First-principles data

Experimentally, SnS2 (CdI2 type, berndtite, P-3m1) has a band gap of 2.2 eV. LDA gives SnS2 (Fd-3m) a calculated E<sub>gap</sub> of 0.9 eV.